{"formula": "Si0.5Ge0.5(100)-(2×1), with one H on each dimer atom", "case": "etch step (*Ge)(*Si)(*SiH)GeH + H(g) → (*Si)(*SiH)GeH2 + *Ge• (H• breaking the Ge-Ge back bond), at a site with one Ge that starts bonded to H at 1.54, Si at 2.40, Si at 2.46 and Ge at 2.44 Å, whose 2.44 Å bond breaks, 1.22 nm² cell", "xc": "HSE06-D3(BJ)//r²SCAN+rVV10", "remark": "its k-points omit Γ, so the gap may be too wide; one random arrangement of the alloy", "calculated gap of the thin slab with its surface states (before the step) [eV]": 2.07, "highest occupied level of the slab (before the step, relative to vacuum) [eV]": -5.26, "lowest unoccupied level of the slab (before the step, relative to vacuum) [eV]": -3.19, "calculated gap of the thin slab with its surface states (with the products adsorbed) [eV]": 1.06}
{"formula": "transition state of the gas-phase protolysis MoCp2Cl2 + HCOOH → Mo(HCOO)CpCl2 + CpH", "case": "singlet-state reaction", "xc": "ωB97X-D3(BJ)", "H-C distance (forming bond) [Å]": 1.36, "H-C Mayer bond order (forming bond)": 0.45}
{"formula": "amorphous In-Zn mixed oxide with a molar In-to-Zn ratio of 1:5", "case": "O atom (bonded to 4 Zn at 1.97 to 2.16 Å), no defects, quench #4", "xc": "r²SCAN", "remark": "such values missed their lab check; a learned potential made the glass", "quadrupole coupling C_Q of ¹⁷O [MHz]": -1.79, "field-gradient asymmetry η": 0.59}
{"formula": "the aqueous oxidation of the Si-Si bond of SiH3-SiH3 (a cluster model of silicon) by HO2⁻", "case": "2 further explicit waters, etchant at 1 mol/L, multistep oxidation", "xc": "ωB97M-V/C-PCM//B3LYP-D4", "remark": "this method missed its lab check", "Gibbs energy barrier at 25 °C (largest rise from the reactants or any minimum reached first) [kJ/mol]": 46.9, "log10 of the Eyring rate per bond in s⁻¹ (25 °C, 1 mol/L of etchant)": 4.6}
{"formula": "zinc-blende GaAs", "sg": "F-43m", "case": "S migration by the interstitial mechanism, path: the lowest for long-range travel, charge 0", "xc": "r²SCAN", "remark": "this method missed its lab check", "migration volume (positive if pressure raises the barrier) [Å³]": 3.2, "slope of the migration barrier with tensile biaxial strain in the (001) plane (minimum over orientations) [meV/%]": -40, "slope of the migration barrier with tensile biaxial strain in the (001) plane (maximum over orientations) [meV/%]": 30, "slope of the migration barrier with tensile strain under uniaxial stress along [110] (minimum over orientations) [meV/%]": -44, "slope of the migration barrier with tensile strain under uniaxial stress along [110] (maximum over orientations) [meV/%]": 74}
{"formula": "pristine (001) surface of β-Mo₂N", "case": "ordered monolayer of the thiol C18H38S (R-SH → RS* + ½ H2, R = octadecyl), 5.54 × 10¹⁴ molecules/cm², 1 per cell", "xc": "optB88-vdW on rev-vdW-DF2 geometries", "remark": "not checked against measurements; r2SCAN+rVV10's magnetism here may be an artefact; the uncoated surface has a lower, rebuilt form", "reaction energy per molecule (from the uncoated surface and the gas, negative if favourable) [eV]": -4.04}
{"formula": "the reaction Ir(acac)3* → Ir(CH3C(O)CC(CH3)O)(acac)2* + H* on Ir(111) precovered with 3.7 CO per nm²", "case": "1.61 nm² cell, acac: acetylacetonate", "xc": "optB88-vdW//rev-vdW-DF2", "remark": "the same calculation in rev-vdW-DF2 missed its lab check on clean surfaces' barriers", "activation barrier from the adsorbed reactant [eV]": 0.64, "energy of the transition state less that on the clean surface, both relative to the gas [eV]": 0.61}
{"formula": "amorphous In-Zn mixed oxide with a molar In-to-Zn ratio of 2:1", "case": "O atom (of a hydroxyl; neighbours In at 2.13 Å (which has 6 O), In at 2.16 Å (6 O); H at 0.992 Å; 0.99 Å from the defect) at interstitial H (charge +1; as a hydroxyl; nearest metals In at 2.6 Å, In at 2.7 Å, In at 3.0 Å, In at 3.1 Å and In at 3.1 Å)", "xc": "r²SCAN", "remark": "not checked against measurements; a learned potential made the glass; includes a lasting rearrangement of the glass; without the cell's charged background, about 0.2 eV higher per unit of positive charge; with the core hole its sign may differ", "initial-state O 1s binding-energy shift (relative to its element's mean in the defect-free film) [eV]": 0.17, "initial-state O 1s binding-energy shift (relative to the same atom without the defect) [eV]": 0.57}
{"formula": "wet-etch cleavage of the Si-C bond of Si(OH)₃-C₂H₅ by HF₂⁻ in water (cluster stand-in for an as-deposited or plasma-exposed low-k film)", "case": "3 additional explicit waters, 1 M etchant, alternative (not the lowest) path, dissociative mechanism", "xc": "DLPNO-CCSD(T)/CBS//B3LYP-D4 plus ωB97M-V/SMD solvation", "remark": "this method missed its lab check; rough, as a constrained structure stands in for a saddle", "Gibbs energy barrier at 25 °C (largest rise from the reactants or any minimum reached first) [kJ/mol]": 199.7}
{"formula": "Ge", "case": "Bi–vacancy pair (E center) (BiGe–VGe), at the measured lattice, charge -2, spin 1/2, about Cs symmetry, nucleus: Ge with 4 Ge at 2.46 to 2.52 Å, 2.52 Å from the atom with the most spin, mean of 2 alike", "xc": "DD-PBE0 on HSE06 geometries", "remark": "probably depends on the cell's size; sensitive to the k-mesh; the isotropic part lacks core polarization", "isotropic ⁷³Ge hyperfine coupling a [MHz]": -13.9, "axial ⁷³Ge hyperfine coupling b (A∥ = a + 2b) [MHz]": -2.58}
{"formula": "intermediate in the aqueous cleavage of the Si-N bond of Si(OSiH3)3-NHSiH3 (a cluster model of silicon oxynitride) by HF with HCl", "case": "3 further explicit waters, etchant at 1 mol/L, its parts already together, associative path; at this point: adduct", "xc": "B3LYP-D4/C-PCM", "Si-N distance (bond to the leaving group) [Å]": 1.966, "Si-F distance (new bond) [Å]": 1.722, "angle between the new bond and the bond to the leaving group [degrees]": 179}
{"formula": "amorphous-phase Ga₂O₃", "case": "O atom (bonded to 3 Ga; 3.34 Å from the defect) at interstitial H (charge -1; as a hydroxyl; nearest metals Ga at 2.5 Å, Ga at 2.5 Å, Ga at 2.8 Å, Ga at 2.9 Å and Ga at 3.1 Å)", "xc": "HSE06 on r²SCAN geometries", "remark": "such values missed their lab check; a learned potential made the glass; metals trap two of the electrons", "quadrupole coupling C_Q of ¹⁷O [MHz]": 5.77}
{"formula": "gas-phase insertion pathway from ReCl₅ + SiF₂ to Re(SiClF₂)Cl₄", "xc": "ωB97M-V//ωB97X-D3(BJ)", "remark": "this method missed its lab check on transition metals' reaction enthalpies; strong spin-orbit coupling is left out", "reaction enthalpy at 298 K [kJ/mol]": -189.6, "Gibbs energy of reaction at 100 °C and 1 bar [kJ/mol]": -131.3, "Gibbs energy of reaction at 200 °C and 1 bar [kJ/mol]": -114.7, "Gibbs energy of reaction at 300 °C and 1 bar [kJ/mol]": -98.1, "Gibbs energy of reaction at 400 °C and 1 bar [kJ/mol]": -81.6}
{"formula": "baddeleyite-type HfO₂", "case": "complex formed by a Si-for-Hf substitution and a Ta-for-Hf substitution (SiHf–TaHf), ground-state configuration in each charge state", "xc": "HSE06", "remark": "the supercell may bias an open shell's anisotropy; a charge isn't stable at this strain; not checked against measurements", "change in formation energy at +2% biaxial strain in the (001) plane (charge 0) [meV]": 131}
{"formula": "ZrN", "sg": "Fm3̄m", "case": "relaxed (110)[11̄0] shear, constant hydrostatic P = 8 GPa, stress and strain measured from the pressurized state", "xc": "RPBE", "remark": "not checked against measurements; in r2SCAN an instability sets in before the peak", "ideal shear strength (first peak of the true stress) [GPa]": 27.7, "engineering shear strain at the peak stress [%]": 21}
{"formula": "amorphous In-Zn oxide (In:Zn = 1:2)", "case": "Zn atom (bonded to 3 O; to 4 O without the defect; 3.49 Å from the defect) at interstitial H (charge -1; as a hydroxyl; nearest metals Zn at 2.4 Å, Zn at 2.5 Å, Zn at 2.5 Å, Zn at 2.5 Å and In at 3.1 Å)", "xc": "r²SCAN", "remark": "not checked against measurements; a learned potential made the glass; it may ionize in a larger cell; metals trap two of the electrons, and in HSE06 such forms are almost never as stable as charge +1; includes a lasting rearrangement of the glass; without the cell's charged background, about 0.2 eV higher per unit of positive charge; with the core hole its sign may differ", "initial-state Zn 1s binding-energy shift (relative to its element's mean in the defect-free film) [eV]": 0.54, "initial-state Zn 1s binding-energy shift (relative to the same atom without the defect) [eV]": 0.24}
{"formula": "adsorbate-free rutile-type SnO₂(110)", "case": "ordered monolayer of the amine C8H19N (R-NH2 → RNH2*, R = octyl)", "xc": "optB88-vdW on rev-vdW-DF2 geometries", "remark": "this kind of calculation missed its lab check; sensitive to the slab's thickness; at one density or more, not every molecule is bonded to the surface", "packing density with the lowest energy per molecule (out of 2.33, 3.11 and 4.66) [molecules/nm²]": 2.33}
{"formula": "Si", "case": "complex formed by Zn on a lattice site and an interstitial C atom (Zn(Si)–Cᵢ), N↑ − N↓ equivalent to 1 μB at q = -1 and 0 μB at q = -2, higher-lying local minimum at q = -1", "xc": "HISS", "remark": "the same atoms are lower as another defect; such barriers missed their lab check, and real ones can be far lower", "classical capture barrier from the configuration-coordinate curves (electron capture at charge -1) [eV]": 0.00, "Marcus capture barrier (electron capture at charge -1) [eV]": 0.00, "Marcus capture barrier (hole capture at charge -2) [eV]": 2.49}
{"formula": "bixbyite Y₂O₃", "case": "complex formed by an Al-for-Y substitution and a Hf-for-Y substitution (AlY–HfY), charge 0, spin 1/2, on the Y site with 6 O at a mean 2.28 Å and the Y site with 6 O at a mean 2.28 Å, about C1 symmetry, nucleus: Al with 4 O at 1.81 to 1.88 Å, part of the defect, 3.37 Å from the atom with the most spin", "xc": "HSE06", "remark": "the isotropic part lacks core polarization", "principal ²⁷Al hyperfine value (smallest in size) [MHz]": 13.9, "principal ²⁷Al hyperfine value (middle in size) [MHz]": 14.1, "principal ²⁷Al hyperfine value (largest in size) [MHz]": 15.2}
{"formula": "Si2N2O", "sg": "Cmc21", "case": "Cr on Si's site, net spin 3 μB at charge -1 and 4 μB at charge -2", "xc": "DD-r²SCAN", "remark": "such values missed their lab check", "relaxation energy (charge -1, from the geometry of charge -2) [eV]": 1.07, "Huang Rhys factor (charge -1, from the geometry of charge -2)": 18, "effective phonon energy (charge -1, along the -1/-2 configuration coordinate) [meV]": 53, "relaxation energy (charge -2, from the geometry of charge -1) [eV]": 1.02, "Huang Rhys factor (charge -2, from the geometry of charge -1)": 18, "effective phonon energy (charge -2, along the -1/-2 configuration coordinate) [meV]": 47}
{"formula": "cation-terminated In₀.₅Ga₀.₅As(001)/Al₂O₃ heterostructure", "case": "In atom (bonded to 2 O at 2.14 to 2.21 Å and 2 As at 2.57 to 2.61 Å; 3.1 Å from the defect's centre; 0.6 Å into the In0.5Ga0.5As from the interface) at an O vacancy (charge 0; at the interface) in a stack", "xc": "HSE06 ΔSCF", "remark": "atoms' shifts narrowly missed their lab check; one small model of the interface; the alloy is an ordered stand-in; includes a wider rearrangement of the stack; its carriers may lie in a trap of the stack's own; atoms move off their sites", "core-level In 3d binding-energy shift (relative to the mean line inside the In0.5Ga0.5As without the defect) [eV]": 0.54}
{"formula": "N diffusion along the Σ11 (332)[1-10] symmetric tilt grain boundary in bcc Ta", "xc": "GGA-PBEsol", "remark": "the same calculation in r2SCAN missed its lab check", "energy of the substitutional N above the most stable state of N there [eV]": 2.11, "energy of the interstitial N above the most stable state of N there [eV]": 0.00}
{"formula": "gas-phase dissociative ionization e⁻ + MnCp(C2Me2)(CO) → MnCp(CO) + MeC≡CMe⁺ + 2 e⁻", "case": "C2Me2: 2-butyne", "xc": "r²SCAN-D4//ωB97X-D3(BJ)", "remark": "not checked against measurements; a ground state's spin is unsure", "thermochemical threshold energy at 0 K [eV]": 10.49}
{"formula": "GaN", "case": "complex formed by a F-for-N substitution and a F-for-N substitution (FN–FN), charge +1, spin 1/2, about C1 symmetry, nucleus: F with 2 Ga at 1.94 to 2.02 Å and 1 F at 2.22 Å, part of the defect, 4.18 Å from the atom with the most spin", "xc": "PBEsol on HSE06 geometries", "remark": "this charge is never the stable one", "net spin on the atom (in its Voronoi cell) [electrons]": 0.001}